Simulation summary

Ca3ZnAl3Sn2 [P-62m] by r2SCAN+D3(BJ) (remark: doubtful: it includes the strain energy of another functional's geometry) -> formation energy per atom -0.47 eV/atom
Ag$_2$AlInO$_4$ [C2/m, monoclinic] by GGA-PBEsol (remark: doubtful: it relaxed to a cell whose proportions differ from the given one's by over 8%) -> formation energy per atom -1.53 eV/atom
PtRhCuAl$_3$ [I4/mmm, tetragonal] by r2SCAN+SOC -> formation energy per atom -0.79 eV/atom
Ta3NbV4Al4 [Pmm2] by r²SCAN -> formation energy per atom -0.25 eV/atom
TaRuCu [I4mm, tetragonal] by optB88-vdW -> formation energy per atom -0.16 eV/atom
Al$_3$PAsSb [P3m1, trigonal] by AM05 (remark: doubtful: it includes the strain energy of another functional's geometry) -> formation energy per atom -0.28 eV/atom
Hf$_2$CuH$_2$ [I4/mmm, tetragonal] by LDA -> formation energy per atom -0.45 eV/atom
Ta$_4$GeSn$_3$ [Cmmm, orthorhombic] by rev-vdW-DF2 (remark: doubtful: it includes the strain energy of another functional's geometry) -> formation energy per atom 0.22 eV/atom